First-principles data

DD-PBE0 on HSE06 geometries predicts that Ti substituting for Y (Ti_{Y}) in cubic Y₂O₃ [Ia3̄, cubic] (charge +2, spin 1/2, on the Y site with 6 O at a mean 2.28 Å, about C1 symmetry, nucleus: O with 4 Y at 2.21 to 2.38 Å, 2.75 Å from the atom with the most spin) (remark: the sign means little, as η is near 1) has a nuclear quadrupole coupling constant of ¹⁷O of -1.13 MHz.
r²SCAN on HSE06 geometries gives a complex of N substituting for O and Zn substituting for In (N_{O}–Zn_{In}) in bixbyite In₂O₃ (charge -1, spin 1/2, on the In site with 6 O at a mean 2.19 Å, about C1 symmetry, nucleus: O with 4 In at 2.17 to 2.20 Å, 2.8 Å from the atom with the most spin) a nuclear quadrupole coupling constant of ¹⁷O of 0.98 MHz and a spin density integrated over the atom's Voronoi cell of 0.032 electrons.
HSE predicts that a complex of Ga substituting for Si and an interstitial Li atom (Ga_{Si}–Liᵢ) in α-quartz SiO₂ [P3₂21, trigonal] (charge -1, spin 1/2, about C1 symmetry, nucleus: O with 1 Si at 1.57 Å and 1 Ga at 1.88 Å, 1.88 Å from the atom with the most spin) (remark: this charge is never the stable one; the sign means little, as η is near 1) has a nuclear quadrupole coupling constant of ¹⁷O of -3.11 MHz and an EFG asymmetry parameter η of 0.92.
DD-PBE0 on HSE06 geometries gives a complex of Zn substituting for Al and an interstitial Cu atom (Zn_{Al}–Cuᵢ) in alpha-Al₂O₃ (charge +1, spin 1/2, about C1 symmetry, nucleus: O with 3 Al at 1.85 to 2.03 Å, 1 Cu at 1.96 Å and 1 Zn at 2.13 Å, 1.96 Å from the atom with the most spin) (remark: the sign means little, as η is near 1) a nuclear quadrupole coupling constant of ¹⁷O of -1.60 MHz.
r²SCAN on HSE06 geometries predicts that Cr substituting for Ti (Cr_{Ti}) in anatase TiO₂ (charge +1, spin 1/2, about Cs symmetry, nucleus: O with 1 Cr at 1.78 Å and 2 Ti at 2.02 to 2.03 Å, 1.78 Å from the atom with the most spin) has a nuclear quadrupole coupling constant of ¹⁷O of -1.94 MHz and a spin density integrated over the atom's Voronoi cell of -0.019 electrons.
r²SCAN on HSE06 geometries predicts that Mn substituting for La (Mn_{La}) in A-type La₂O₃ (charge -1, spin 5/2, about C3v symmetry, nucleus: O with 1 Mn at 2.15 Å and 3 La at 2.33 Å, 2.15 Å from the atom with the most spin) has a nuclear quadrupole coupling constant of ¹⁷O of -1.81 MHz and a spin density integrated over the atom's Voronoi cell of 0.082 electrons.
r²SCAN on HSE06 geometries predicts that In on Hf's site next to Zr on Hf's site in monoclinic HfO2 [P21/c] (charge 0, spin 1/2, about C1 symmetry, nucleus: O with 2 Hf at 2.07 to 2.11 Å, 1 O at 2.33 Å and 1 In at 2.49 Å, with the most spin) has a nuclear quadrupole coupling constant of ¹⁷O of -10.4 MHz and a spin density integrated over the atom's Voronoi cell of 0.567 electrons.
PBEsol on HSE06 geometries gives a complex of F substituting for O and Y substituting for Hf (F_{O}–Y_{Hf}) in hafnon (HfSiO₄) (charge +1, spin 1/2, about Cs symmetry, nucleus: O with 1 Si at 1.61 Å, 1 Y at 2.20 Å and 1 Hf at 2.23 Å, 2.98 Å from the atom with the most spin, mean of 2 alike) (remark: the sign means little, as η is near 1) a nuclear quadrupole coupling constant of ¹⁷O of -2.19 MHz.